SiH2I2 adsorbed on hydroxylated wurtzite ZnO(10-10), with 3.0 terminal OH, 3.0 bridging OH and 3.0 H2O per nm², coverage 0.75 per nm², intact
functional: r2SCAN+rVV10
remark: at best metastable, as a reacted form is lower in r2SCAN+rVV10
shortest Si-O bond length between adsorbate and surface: 1.68 angstrom
length of the shortest O-H···I H-bond, measured from the surface H atom to the acceptor: 2.59 angstrom
largest I-Si bond length change, adsorbed minus free molecule: 0.354 angstrom
largest Si-H bond length change, adsorbed minus free molecule: -0.011 angstrom

SiF$_2$ adsorbed on α-cristobalite SiO$_2$(101) with 4.9 × 10¹⁴ single silanols per cm², molecular adsorption, coverage 0.61 nm⁻²
functional: r2SCAN+rVV10
remark: at best metastable, as a reacted form is lower in r2SCAN+rVV10
shortest Si-O bond length between adsorbate and surface: 2.08 angstrom
length of the shortest O-H···F H-bond, measured from the surface H atom to the acceptor: 1.80 angstrom
largest Si-F bond length change, adsorbed minus free molecule: 0.051 angstrom

SiCl4 adsorbed on hydroxylated α-Al2O3(0001), with 5.1 terminal OH and 5.1 bridging OH per nm², coverage 0.73 per nm², intact
functional: r2SCAN+rVV10
remark: at best metastable, as a reacted form is lower in r2SCAN+rVV10
shortest Si-O bond length between adsorbate and surface: 1.86 angstrom
length of the shortest O-H···Cl H-bond, measured from the surface H atom to the acceptor: 2.36 angstrom
largest Si-Cl bond length change, adsorbed minus free molecule: 0.103 angstrom

GaN(10$\bar{1}$0) with one OH on each top Ga and one H on each top N, with adsorbed SiCl$_4$, molecular adsorption, coverage 1.01 nm⁻²
functional: r2SCAN+rVV10
remark: at best metastable, as a reacted form is lower in r2SCAN+rVV10
shortest Si-O bond length between adsorbate and surface: 1.87 angstrom
length of the shortest N-H···Cl H-bond, measured from the surface H atom to the acceptor: 2.42 angstrom
largest Si-Cl bond length change, adsorbed minus free molecule: 0.317 angstrom

SiCl2 adsorbed on amorphous HfO2 with 6.7 OH per nm², coverage 0.84 per nm², intact
functional: r2SCAN+rVV10
remark: one small patch, and a learned potential made the glass; a bond of the surface opens
shortest Si-O bond length between adsorbate and surface: 1.67 angstrom
length of the shortest O-H···Cl H-bond, measured from the surface H atom to the acceptor: 2.20 angstrom
largest Si-Cl bond length change, adsorbed minus free molecule: 0.230 angstrom